First-principles data

crystal & space group & case & theory & remark & result \\
\hline
alpha-aluminium oxide & - & (Mg_Al + Ca_Al) complex & PBE0 & - & acceptor ionization energy (0/-) 1.66 eV; trap level Et − Ev (-/2-) 2.17 eV \\
lanthanum oxysulphate & C2/c, no. 15 & Mg_La defect & DD-RSH-CAM & - & trap level Et − Ev (2+/+) 2.10 eV; trap depth Ec − Et (2+/+) 6.45 eV; trap level Et − Ev (+/-) 2.41 eV; trap depth Ec − Et (+/-) 6.14 eV \\
C8H14ClGaN6S2 & P-1 & Cl vacancy & DD-RSH-CAM & - & trap level Et − Ev (+/0) 1.87 eV; donor ionization energy (+/0) 1.66 eV; acceptor ionization energy (0/-) 3.37 eV; trap depth Ec − Et (0/-) 0.16 eV \\
ordered Mg0.5Zn0.5Se0.5S0.5 & R3m, no. 160 & V_Mg defect & r2SCAN with HSE06 band edges & - & trap level Et − Ev (-/2-) 1.45 eV; trap depth Ec − Et (-/2-) 1.58 eV \\
InPS4 & I-4, no. 82 & S_i defect & HSE06 & further charges may be stable & trap level Et − Ev (2+/0) 0.72 eV; trap depth Ec − Et (2+/0) 2.77 eV; trap level Et − Ev (0/2-) 2.97 eV; trap depth Ec − Et (0/2-) 0.53 eV \\
β-thorium(IV) chloride & - & Nb_Th defect & HSE06 & - & trap level Et − Ev (+/0) 1.89 eV; donor ionization energy (+/0) 3.42 eV; acceptor ionization energy (0/-) 2.82 eV; trap depth Ec − Et (0/-) 2.50 eV; trap level Et − Ev (-/2-) 4.15 eV; trap depth Ec − Et (-/2-) 1.16 eV \\
K8At5Br3 & R-3m, no. 166 & V_Br defect & HSE06 & further charges may be stable & trap level Et − Ev (+/0) 3.14 eV; donor ionization energy (+/0) 0.88 eV \\
SrTiSiO5 & C2/c & F on O's site, site 4e at 0 0.06 0.25 & HSE06 & further charges may be stable & trap level Et − Ev (+/0) 3.97 eV; donor ionization energy (+/0) 0.55 eV \\
monoclinic HfO2 & P21/c & Mg on Hf's site next to W on Hf's site & r2SCAN & - & acceptor ionization energy (0/-) 2.70 eV; trap level Et − Ev (-/2-) 3.31 eV; trap level Et − Ev (2-/3-) 4.64 eV \\
ordered inverse spinel magnesium gallium oxide & P4122, no. 91 & F_O defect, site 8d at 0.01 0.26 0.75 & HSE06 & further charges may be stable & trap level Et − Ev (+/0) 4.71 eV; donor ionization energy (+/0) 0.04 eV \\
BaZn3V2O8(OH)2 & R-3m, no. 166 & vanadium antisite on the Zn site & HSE06 & By its imaginary polar vibration the perfect crystal would distort at 0 K, and these numbers are for the undistorted form & acceptor ionization energy (0/-) 4.01 eV; trap depth Ec − Et (0/-) 0.64 eV \\
BaIn2O4 & P21/m, no. 11 & Mg_In defect, site 2e at 0.84 0.25 0.89 & HSE06 & further charges may be stable & trap level Et − Ev (+/0) 0.58 eV; donor ionization energy (+/0) 3.12 eV; acceptor ionization energy (0/-) 0.61 eV; trap depth Ec − Et (0/-) 3.10 eV \\
Rb2Cu2TiS4 & P42/mcm, no. 132 & V_S defect & DD-RSH-CAM & further charges may be stable & trap level Et − Ev (+/0) 2.28 eV; donor ionization energy (+/0) 1.31 eV \\
beta-gallia & C2/m, no. 12 & (V_O + Ca_Ga) complex & HSE06 & - & trap level Et − Ev (3+/2+) 0.29 eV; trap depth Ec − Et (3+/2+) 3.89 eV; trap level Et − Ev (2+/+) 0.36 eV; trap depth Ec − Et (2+/+) 3.82 eV; trap level Et − Ev (+/-) 3.02 eV; trap depth Ec − Et (+/-) 1.16 eV \\
BaMgTe2O7 & Ama2, no. 40 & C_O defect, site 4b at 0.25 0.49 0.96 & r2SCAN with HSE06 band edges & further charges may be stable & trap level Et − Ev (4+/2+) 1.82 eV; trap depth Ec − Et (4+/2+) 2.00 eV; trap level Et − Ev (2+/0) 2.32 eV; trap depth Ec − Et (2+/0) 1.49 eV \\
ordered Mg0.8Cd0.2S & I-4m2, no. 119 & Mg_Cd defect & r2SCAN with HSE06 band edges & - & trap level Et − Ev (+/0) 0.04 eV; donor ionization energy (+/0) 3.70 eV \\
BaZn(BO3)F & P-6, no. 174 & V_F defect & r2SCAN with HSE06 band edges & - & trap level Et − Ev (+/-) 3.96 eV; trap depth Ec − Et (+/-) 1.51 eV \\
Dy2OS2 & P21/c & S on O's site & HSE06 & 4f levels left out & trap level Et − Ev (2+/0) 0.69 eV; trap depth Ec − Et (2+/0) 2.85 eV \\
pseudowollastonite-type barium metagermanate & C2/c, no. 15 & Cl_O defect, site 8f at 0.22 0.41 0.39 & DD-RSH-CAM & - & trap level Et − Ev (+/-) 5.24 eV; trap depth Ec − Et (+/-) 2.51 eV \\
cinnabar (HgS) & P3221 & O on S's site & r2SCAN+rVV10 with HSE06 band edges & - & trap level Et − Ev (2+/0) 0.35 eV; trap depth Ec − Et (2+/0) 1.86 eV; trap level Et − Ev (0/2-) 2.15 eV; trap depth Ec − Et (0/2-) 0.06 eV \\
inverse spinel magnesium orthostannate & Imma, no. 74 & Al_Sn defect & r2SCAN with HSE06 band edges & further charges may be stable & acceptor ionization energy (0/-) 2.01 eV; trap depth Ec − Et (0/-) 2.46 eV \\
K2MgH4 & I4/mmm, no. 139 & V_Mg defect & HSE06 & - & trap level Et − Ev (2+/0) 1.88 eV; trap depth Ec − Et (2+/0) 2.64 eV; trap level Et − Ev (0/2-) 3.04 eV; trap depth Ec − Et (0/2-) 1.47 eV \\
Na3AgO2 & Ibam & interstitial H & HSE06 & - & trap level Et − Ev (+/0) 1.55 eV; donor ionization energy (+/0) 0.72 eV; acceptor ionization energy (0/-) 2.09 eV; trap depth Ec − Et (0/-) 0.19 eV \\
Cu2ZnIn2S5 & Cm & In on Zn's site & r2SCAN with HSE06 band edges & - & trap level Et − Ev (+/0) 1.14 eV; donor ionization energy (+/0) 0.02 eV \\
monoclinic ZrO2 & P21/c & Si on Zr's site next to Si on Zr's site & HSE06 & - & trap level Et − Ev (+/0) 0.91 eV; donor ionization energy (+/0) 4.30 eV \\
BaAl4O7 & Pmn21, no. 31 & V_Ba defect & r2SCAN with HSE06 band edges & - & trap level Et − Ev (-/2-) 2.25 eV; trap depth Ec − Et (-/2-) 3.81 eV \\
dimagnesium diborate & P-1, no. 2 & H_i defect & DD-RSH-CAM & - & trap level Et − Ev (+/-) 6.19 eV; trap depth Ec − Et (+/-) 3.52 eV \\
NaTa3O8 & Ibam & interstitial H & DD-RSH-CAM & - & trap level Et − Ev (+/-) 4.97 eV; trap depth Ec − Et (+/-) 0.25 eV \\
BiCoSe & P213 & O on Se's site & r2SCAN with HSE06 band edges & - & trap level Et − Ev (+/0) 0.56 eV; donor ionization energy (+/0) 0.27 eV \\
β-trisilicon tetranitride & - & (Ti_Si + P_Si) complex & HSE06 & some electrons of P_Si–Ti_Si(-4) may be the host's own; P_Si–Ti_Si(-4) may not be converged; some electrons of P_Si–Ti_Si(-5) may be the host's own; P_Si–Ti_Si(-5) may not be converged & trap level Et − Ev (4-/5-) 5.63 eV; trap depth Ec − Et (4-/5-) 0.15 eV \\
SrAu2S2 & I41/amd, no. 141 & V_Sr defect & HSE06 & further charges may be stable & acceptor ionization energy (0/-) 0.05 eV; trap depth Ec − Et (0/-) 2.37 eV; trap level Et − Ev (-/2-) 0.21 eV; trap depth Ec − Et (-/2-) 2.22 eV \\
zinc tungsten oxide & P2/c, no. 13 & F_O defect, site 4g at 0.28 0.39 0.06 & r2SCAN with HSE06 band edges & further charges may be stable & trap level Et − Ev (+/0) 3.68 eV; donor ionization energy (+/0) 0.71 eV \\